DFT results

compound, case, functional, remark, result
OH-terminated amorphous SiO2 (4.1 OH nm⁻²), "reaction O-[C3H9Si]* + MoO2Cl2 → O-MoOCl2(O[C3H9Si])* at a full inhibitor layer of hexamethyldisilazane (bound by SiMe3(NHSiMe3) + H* → SiC3H9* + SiC3H11N; 2.8 per nm²), 1.45 nm² cell, gas at 10 Pa", transition-state theory on ωB97M-V//r²SCAN+rVV10, "not checked against measurements; one patch of a glass that a learned potential made; the product can fall back, so it assumes a further step that takes 1 s; the slab has a lower form; with estimated vibrations", "log10(net TOF / s⁻¹) at 250 °C, without competing reactions -11.4; log10(net TOF / s⁻¹) at 400 °C, without competing reactions -11.8; log10(net TOF / s⁻¹) at 550 °C, without competing reactions -12.2"
amorphous Si3N4 surface with 4.3 NH2 nm⁻² and 4.3 NH nm⁻², "reaction [C4H10N]H* + Hf(NMe2)4 → [C4H10N]Hf(NMe2)3* + HNMe2 (Hf(NMe2)4 = tetrakis(dimethylamido)hafnium) at a full inhibitor layer of butylamine (bound by BuNH2 → C4H11N*; 1.7 per nm²), less one molecule per cell,, 1.16 nm² cell, gas at 10 Pa", transition-state theory on rev-vdW-DF2//r²SCAN+rVV10, not checked against measurements; its edge-sharing tetrahedra may be unusually reactive; one patch of a glass that a learned potential made; the slab has a lower form; with estimated vibrations, "log10(net TOF / s⁻¹) at 150 °C, without competing reactions -1.5; log10(net TOF / s⁻¹) at 250 °C, without competing reactions -2.2; log10(net TOF / s⁻¹) at 350 °C, without competing reactions -2.9"